Simulation summary

Q: What does r²SCAN give for Cu₃Au₈Ga₂ [#10]?
A: The Re(ε) at 633 nm is -17 and the imaginary relative permittivity (2nk) at 633 nm is 7.5.

Q: What does r²SCAN give for Zr₃Cu₄Ge₄ [#71]?
A: The Re(ε) at 633 nm is 11 and the imaginary relative permittivity (2nk) at 633 nm is 20.

Q: What does r²SCAN give for Sr₂Mg₃Ag₂ [#12]?
A: The Re(ε) at 633 nm is -12 and the imaginary relative permittivity (2nk) at 633 nm is 11.

Q: What does r²SCAN give for YPd2Zn [Pmmn]?
A: The Re(ε) at 633 nm is -4.2 and the imaginary relative permittivity (2nk) at 633 nm is 9.9.

Task: estimate the r²SCAN result for Zr4Nb3 [P21/m].
Answer: Re(ε) at 633 nm -6.9 and imaginary relative permittivity (2nk) at 633 nm 15

Task: estimate the r²SCAN result for Nb₄SnC₂Bi [#187].
Answer: Re(ε) at 633 nm -3.0 and imaginary relative permittivity (2nk) at 633 nm 19

Task: estimate the r²SCAN result for Y₃Pt₂CuIn₃ [#189].
Answer: Re(ε) at 633 nm -1.2 and imaginary relative permittivity (2nk) at 633 nm 19

Q: What does r²SCAN give for Cr₃AlC₂ [#194]?
A: The Re(ε) at 633 nm is 2.8 and the imaginary relative permittivity (2nk) at 633 nm is 16.

Q: What does r²SCAN give for La₃Al₂ [#71]?
A: The Re(ε) at 633 nm is -2.0 and the imaginary relative permittivity (2nk) at 633 nm is 25.

Task: estimate the r²SCAN result for PaCo2Ni [P4/mmm].
Answer: Re(ε) at 633 nm 22 and imaginary relative permittivity (2nk) at 633 nm 21

Q: What does r²SCAN give for Sc₆IrGe₂ [#189]?
A: The Re(ε) at 633 nm is 2.7 and the imaginary relative permittivity (2nk) at 633 nm is 12.

Q: What does r²SCAN give for ordered LaGa₀.₅Al₁.₅ [#69]?
A: The Re(ε) at 633 nm is 4.7 and the imaginary relative permittivity (2nk) at 633 nm is 16.